First-principles data

Au4AsP5 (Cm) / HSE06 (remark: doubtful: it includes the strain energy of another functional's geometry) / energy of mixing ΔE_mix (reference states: Au2P3 and Au2As3, both in space group C2/m) -6.022 meV/atom
As2Au2P (C2/m) / SCAN (remark: doubtful: it includes the strain energy of another functional's geometry) / energy of mixing ΔE_mix (reference states: Au2P3 and Au2As3, both in space group C2/m) 62.62 meV/atom